Simulation summary

- amorphous SiO<sub>2</sub> with 4.1 OH/nm², reaction C4H11O3Si* + H* → Si(nBu)(OH)3 at a full inhibitor layer of butyltrihydroxysilane (bound by Si(nBu)(OH)3 + H* → SiC4H11O2* + H2O; 2.8 per nm²), lateral cell area: 1.45 nm²: r²SCAN+rVV10 (remark: this method missed its lab check on layers' densities and losses; a higher saddle may lie on the way; one patch of a glass that a learned potential made; the saddle covers only part of the step; the slab has a lower form) activation barrier 1.84 eV
- Si(100)-(2×1) slab fully H-capped at the dimers, one H per dimer atom, etch step (*Si)2Si(OH)2 + H2O(g) + H2O(g) → (*Si)Si(OH)3 + *SiH + H2O(g) (H2O breaking the Si-Si back bond, with a second H2O as the proton's relay; once the site has reacted with 1 H2O), lateral cell area of 1.18 nm²: r²SCAN+rVV10 (remark: this method missed its lab check on barriers) E<sub>a</sub> from the adsorbed state 1.41 eV, transition state energy with respect to the separated reactants 0.35 eV, transition-state energy relative to the adsorbed products 1.55 eV